1. B2H6 adsorbed on a free monolayer of h-BN, coverage 0.74 per nm², intact: r²SCAN+rVV10 (remark: not checked against measurements) adsorption energy (negative if bound) -0.23 eV
2. a-InGaZnO (In:Ga:Zn = 4:1:1), O atom (bonded to 1 In, 1 Ga and 1 Zn; 2.80 Å from the defect) at an O vacancy holding two H (charge +2; as one H on metal and a hydroxyl; the missing O was bonded to 4 In; nearest metals In at 2.1 Å, In at 2.3 Å, In at 2.5 Å, In at 2.6 Å and Ga at 3.3 Å): r2SCAN meta-GGA (remark: not checked against measurements; a learned potential made the glass; without the cell's charged background, about 0.2 eV higher per unit of positive charge; with the core hole its sign may differ) initial-state O 1s binding-energy shift (relative to its element's mean in the defect-free film) -0.11 eV, initial-state O 1s binding-energy shift (relative to the same atom without the defect) 0.08 eV
3. the (43-71) twin boundary in WC-type TaN: r²SCAN + Landauer transport (remark: this method missed its lab check on pure metals' clean boundaries; a lower structure may exist; sensitive to the cell, as the crystal has few channels) specific resistance 158 fΩ m², mean electron reflection probability 84.6 %, Landauer conductance per area 0.005337 ×10¹⁵ S/m²
4. bare AlN(10-10) facet, reaction Ti(NMe2)4 → Ti(NMe2)3* + NMe2* (dissociative adsorption), lateral cell area of 0.93 nm²: transition-state theory on rev-vdW-DF2//r²SCAN+rVV10 (remark: r2SCAN+rVV10 missed its lab check on barriers; a lower path may exist; crowded by its periodic images) log10 of the rate constant of crossing the barrier in s⁻¹ (from the adsorbed state, 100 °C) -1.1, log10 of the rate constant of crossing the barrier in s⁻¹ (from the adsorbed state, 200 °C) 1.8, log10 of the rate constant of crossing the barrier in s⁻¹ (from the adsorbed state, 300 °C) 3.7, log10 of the rate constant of crossing the barrier in s⁻¹ (from the adsorbed state, 400 °C) 5.0
5. oxidation in aqueous solution of the Si-Si bond in SiF$_{2}$-Si on an edge of a ten-silicon-atom cage capped with H, mimicking a (100) face, by H$_{2}$O$_{2}$ together with HF, 3 extra explicit H2O, preassociated etchant at 1 mol/L, multistep oxidation: r²SCAN-D4/SMD//B3LYP-D4 (remark: this method missed its lab check) Gibbs energy barrier at 25 °C (largest rise from the reactants or any minimum reached first) 33.5 kJ/mol, log10 of the Eyring rate per bond in s⁻¹ (25 °C, 1 mol/L of preassociated etchant) 6.9
6. (101) surface of α-cristobalite SiO$_{2}$ with 4.9 Q³ silanols/nm², band of the antisymmetric B-Cl stretch of Cl bonded to B (mixed with the skeletal bend at B bonded to two Cl and O; one mode per cell) at the reacting site after the step O-H* + BCl3 → O-BCl2* + HCl, A$_{cell}$ = 1.6 nm²: rev-vdW-DF2 (remark: such values missed their lab check in r2SCAN+rVV10; the product may have lower forms) harmonic wavenumber 906 cm-1
7. the reactant complex of the gas-phase oxygen transfer CoCl2 + N2O → CoOCl2 + N2, quartet: ωB97M-V//ωB97X-D3(BJ) (remark: not checked against measurements) enthalpy at 298 K relative to the separated reactants -27.5 kJ/mol
8. Ca-substituted Pbca HfO$_{2}$ (antipolar orthorhombic), Ca/(all cations) = 6.25%, compensating O vacancy site fraction = 3.12%, ε$_{xx}$ = ε$_{yy}$ = 0% referred to the polar phase's (111) plane, this phase's own lowest-energy orientation, one SQS realization, Hf$_{30}$Ca$_{2}$O$_{62}$: DFT (PBEsol) (remark: not checked against measurements) shortest edge of the pseudocubic cell 5.000 Å, middle edge of the pseudocubic cell 5.087 Å, longest edge of the pseudocubic cell 5.238 Å
9. crystalline GaAlAs$_{2}$ (P-4m2) with 6.8×10²⁰ cm⁻³ of Si impurities at 6.25% Ga-site occupancy, ordered-alloy model without spin-orbit coupling, periodic arrangement of neutral dopant atoms, undoped bulk r2SCAN cell dimensions: r2SCAN meta-GGA (remark: not checked against measurements) energy of the conduction valley at Γ relative to the band edge (undoped host) 0.074 eV, change on doping in the energy of the conduction valley at Γ relative to the band edge 0.012 eV, energy of the conduction valley at 0.94 of the way from Γ to M relative to the band edge (undoped host) 0.304 eV, change on doping in the energy of the conduction valley at 0.94 of the way from Γ to M relative to the band edge 0.030 eV
10. the gas-phase ligand exchange ReF6 + AlH3 → ReHF5 + AlH2F: CCSD(T)//ωB97X-D3(BJ) (remark: not checked against measurements; strong spin-orbit coupling is left out) reaction enthalpy at 298 K -117.4 kJ/mol
11. fully OH-covered Si-face 4H-SiC(0001) surface (one OH on each surface Si), band of the Si-O stretch of OH bonded to Si (mixed with the motion of the slab's own bonds; bend of OH bonded to Si; 7 modes per cell) at the reacting site after the step O-H* + MoO2Cl2 → O-MoO2Cl* + HCl, A$_{cell}$ = 1.0 nm²: DFT (PBEsol) (remark: an idealized termination; the product may have lower forms) harmonic wavenumber (intensity-weighted mean) 863 cm-1
12. GaAs, interstitial cobalt atom (Co$_\text{i}$), charge +1, spin 1, about Td symmetry, nucleus: Ga with 4 As at 2.45 to 2.47 Å, 4.71 Å from the atom with the most spin, mean of 12 alike: DD-PBE0 on HSE06 geometries net spin on the atom (in its Voronoi cell) 0.006 electrons
13. β-Ga$_{2}$O$_{3}$, fluorine–vacancy complex (F$_\text{O}$–V$_\text{Ga}$), mean bond lengths 1.84 Å to the 4 O neighbours of the Ga site and 1.91 Å to the 3 Ga neighbours of the O site, net magnetization 3 μB at charge +1 and 2 μB at charge 0, metastable configuration of charge +1: HISS (remark: the host also self-traps holes; such values missed their lab check) vertical photoionization energy (hole release from charge +1) 2.75 eV
14. perovskite CaTiO3 with 4 Pb for Ca in 8 formula units, one quasi-random cell, stress-free, space group P42mc: r²SCAN+rVV10 (remark: not checked against measurements; functionals give different forms of the perovskite cell; one mode may be slightly unstable) share of O in the valence band edge 0.67, share of Pb in the valence band edge 0.30, share of Ti in the conduction band edge 0.97
15. GaN (P6$_{3}$mc, no. 186), Mn_Ga at a perfect a-type screw dislocation in the basal plane, Burgers vector 1/3⟨11-20⟩, line along ⟨11-20⟩, core structure: shuffle set, in the middle of a six-membered ring, one defect per 12.7 Å of line: r2SCAN meta-GGA distance from Mn to its nearest atom (in the bulk, charge 0) 1.91 Å, Löwdin charge of Mn (in the bulk, charge 0) 1.42 e, Hirshfeld moment of Mn (in the bulk, charge 0) 3.55 μB, relaxation volume (in the bulk, charge 0) 1.3 Å³
16. [Ir(C$_{6}$H$_{5}$N$_{3}$)(OH)(H$_{2}$O)$_{4}$]²⁺(aq), octahedral, singlet, ligand bound by 1 ring N, protonated at ring N; ligand, in any protonation state: benzotriazole: B3LYP-D4/C-PCM with no outer waters highest harmonic wavenumber 3786 cm-1
17. amorphous In-Zn oxide (In:Zn = 5:1), O atom (bonded to 4 In; 3.92 Å from the defect) at an O vacancy with one H 2.8 Å away (charge -1; as H on metal; the missing O was bonded to 2 In and 1 Zn; the metals nearest to the vacant site are In at 1.8 Å, Zn at 1.9 Å, In at 2.5 Å, Zn at 2.7 Å and In at 3.6 Å): r2SCAN meta-GGA (remark: such values missed their lab check; a learned potential made the glass; it may ionize in a larger cell; metals trap two of the electrons, and in HSE06 such forms are almost never as stable as charge +1) quadrupole coupling C_Q of ¹⁷O -4.39 MHz, field-gradient asymmetry η 0.39
18. β-Si3N4(0001) with 6.0 NH2 and 6.0 NH per nm², reaction N-SiH2(NEt2)* + NH3 + NH3 → N-SiH2(NH2)* + HNEt2 + NH3 (co-reactant's ligand exchange; following N-H* + SiH2(NEt2)2 → N-SiH2(NEt2)* + HNEt2; the grafted Si is bonded to one NH of the surface), 1.50 nm² cell: transition-state theory on r²SCAN+rVV10 (remark: this method missed its lab check on barriers) log10 of the rate constant of crossing the barrier in s⁻¹ (from the adsorbed state, 100 °C) -5.7, log10 of the rate constant of crossing the barrier in s⁻¹ (from the adsorbed state, 200 °C) -2.8, log10 of the rate constant of crossing the barrier in s⁻¹ (from the adsorbed state, 300 °C) -1.0, log10 of the rate constant of crossing the barrier in s⁻¹ (from the adsorbed state, 400 °C) 0.3
19. TiN(111), with a full layer of O in the places of the next N, and H on one O in three, C atom (in C8H27HfN4; bonded to 3 H and N; one of 8 alike) of reacted Hf(NMe2)4 (turned into C8H27HfN4 (with H3 from the slab, on O)), coverage 0.62 per nm²: PBEsol ΔSCF on r²SCAN+rVV10 geometries (remark: its lab check passed, but had no case like this; an idealized termination; other products may be lower; the hole is probably overscreened in this small cell) core-level C 1s binding energy (from the Fermi level, calibrated to one measured line) 287.14 eV
20. amorphous phase of La$_{2}$Si$_{2}$O$_{7}$, reaction Si-O + HCl → Si-Cl + H-O of one molecule with one Si-O bond, at one 1.63 Å bond picked for a low product, with the attacked Si bonded to 4 O, and the leaving O to 1 Si and 3 La at angles of 86°, 89° and 155° to the bond: r²SCAN+rVV10 (remark: a learned potential made the glass) calculated gap of the cell at Γ (before the molecule comes) 4.59 eV
21. fragmentation of adsorbed MoO$_{2}$Br$_{2}$ into adsorbed MoOBr$_{2}$ and one oxygen adatom on the Si-terminated (112) face of tetragonal MoSi$_{2}$ with silicon predeposited at an areal density of 16.9 atoms/nm², lateral cell area: 1.24 nm²: RPBE//rev-vdW-DF2 (remark: the layer has a lower arrangement that the search missed; the barrier may be too high, as the path starts above the reactants' lowest state; the surface itself rearranges; counts from the reactant's rearranged layer; the top may be too high, as its layer is in a higher form than the reactant's) energy of the transition state relative to the gas-phase reactant -0.41 eV, energy of the transition state less that on the clean surface, both relative to the gas 0.62 eV
22. amorphous In-Zn-O with In:Zn = 1:3, O atom (bonded to 4 Zn; 3.58 Å from the defect) at interstitial H (charge +1; as a hydroxyl; nearest metals Zn at 2.4 Å, Zn at 2.4 Å, Zn at 2.5 Å, Zn at 2.5 Å and In at 3.0 Å): r2SCAN meta-GGA (remark: not checked against measurements; a learned potential made the glass; includes a lasting rearrangement of the glass; without the cell's charged background, about 0.2 eV higher per unit of positive charge; with the core hole its sign may differ) initial-state O 1s binding-energy shift (relative to its element's mean in the defect-free film) -0.03 eV, initial-state O 1s binding-energy shift (relative to the same atom without the defect) 0.18 eV
23. SiH$_{3}$CH$_{3}$ adsorbate on Co/Si-terminated CoSi(100) with a preadsorbed iPr-amd density of 1.3 nm⁻², 1.56 nm² cell, iPr-amd: N,N'-diisopropylacetamidinate: RPBE//rev-vdW-DF2 (remark: the same calculation in rev-vdW-DF2 missed its lab check on clean surfaces; it may split as it lands; the clean surface's cell may differ in width) change in adsorption energy from the clean surface (positive if weaker) 0.50 eV
24. Si(100)-(2×1):H with one H bonded to each Si of every dimer, band of the symmetric Si-Cl stretch of Cl bonded to Si (mixed with the Si-Si stretch of Si bonded to three Cl and Si; motion of the slab's own bonds; one mode per cell) at the reacting site after the step Si-H* + SiCl4 → Si-SiCl3* + HCl, A$_{cell}$ = 1.2 nm²: r²SCAN+rVV10 (remark: the product may have lower forms; less sure, as it couples to atoms that were held) harmonic wavenumber 393 cm-1, harmonic wavenumber with D in place of H 393 cm-1
25. adsorbed Al(CH$_{3}$CH(CH$_{2}$)CH$_{3}$)Cl$_{2}$ on the Al-terminated (100) facet of NiAl: RPBE//rev-vdW-DF2 (remark: the same calculation in rev-vdW-DF2 missed its lab check on binding energies) harmonic free energy of adsorption at 10 Pa (200 °C) -0.18 eV, harmonic free energy of adsorption at 10 Pa (300 °C) 0.10 eV, harmonic free energy of adsorption at 10 Pa (400 °C) 0.38 eV
26. one V atom on free-standing monolayer 1H-WSe2 with a vacancy of one W and all its six Se neighbours, at the transition state for passing through: r²SCAN+rVV10 distance from the sheet's mid-plane 0.05 Å, Bader charge of V 0.97 e, Hirshfeld moment of V 1.83 μB, net spin moment 1 μB, shortest V-W distance 2.58 Å, shortest V-Se distance 2.64 Å
27. a-InGaZnO (In:Ga:Zn = 3:1:2), Ga atom (bonded to 4 O; 3.09 Å from the defect) at interstitial H (charge +1; as a hydroxyl; nearest metals Zn at 2.4 Å, Zn at 2.5 Å, Zn at 2.7 Å, Zn at 2.8 Å and Ga at 3.1 Å): r2SCAN meta-GGA (remark: such values missed their lab check; a learned potential made the glass) quadrupole coupling C_Q of ⁷¹Ga 17.4 MHz, field-gradient asymmetry η 0.48
28. a-SiC:H (42 at.% H, Si$_{40}$C$_{44}$H$_{60}$), reaction Si-CH3 + CH3OH → Si-OCH3 + CH4 of one molecule with one Si-CH3 bond, at one 1.85 Å bond picked for a low transition state, with the attacked Si bonded to 4 C, and the leaving C to 3 H and 1 Si at angles of 105°, 111° and 116° to the bond, at the transition state: r²SCAN+rVV10 (remark: the glass is a bond-switching model) imaginary wavenumber with the rest of the glass held still 1226 cm-1, distance from the attacked Si to the leaving C 2.12 Å, distance from the attacked Si to the molecule's O 1.90 Å, distance from the molecule's O to the transferred H 1.18 Å, distance from the leaving C to the transferred H 1.41 Å
29. AsH$_{3}$ on amorphous Al$_{2}$O$_{3}$ with fluorine at 7.2 per nm², molecular adsorption, coverage 0.90 nm⁻²: rev-vdW-DF2//r²SCAN+rVV10 (remark: not checked against measurements; one small patch, and a learned potential made the glass; the surface is metastable, as it has a lower form) adsorption energy (negative if bound) -0.62 eV
30. Ti–O bond cleavage in Ti(OH)$_{3}$-OTi(OH)$_{3}$ (a cluster model of TiO$_{2}$) by F⁻ in aqueous solution, 1 M etchant, 4 more waters treated explicitly, bond from the metal to the incoming group forms first: ωB97M-V/SMD//B3LYP-D4 (remark: this method missed its lab check; the metal has fewer neighbors than in many solids, so may react far more easily than its film; the metal may hold too few waters; ωB97M-V's barriers on metals are below measured ones; forms with a further bridge, which can be much lower, were left out) Gibbs energy barrier at 25 °C (largest rise from the reactants or any minimum reached first) 37.3 kJ/mol, log10 of the Eyring rate per bond in s⁻¹ (25 °C, 1 mol/L of etchant) 6.3
31. Ti$_{2}$AlN (P6$_{3}$/mmc, no. 194), vacancy-mediated germanium diffusion, substitutional on the Al site, paired with V_Al: RPBE on r²SCAN geometries (remark: not checked against measurements; activation energies built on it missed their lab check) migration barrier (within the (001) plane) 0.75 eV, top of the highest hop in which the guest moves (above the lowest guest-vacancy pair) 0.55 eV
32. HfO$_{2}$(-111) (monoclinic, chlorinated surface, 9.2 Cl/nm²), reaction Hf(CH3COO)* + 3 Cl* → Hf vacancy + HfCl3(CH3COO)(g) at a top Hf atom (originally bonded to 4 O and 3 Cl), A = 1.31 nm² per surface cell: HSE06-D3(BJ)//r²SCAN+rVV10 (remark: not checked against measurements; includes the strain of a crowded layer; may include a rearrangement of the surface) desorption energy of the etch product 2.62 eV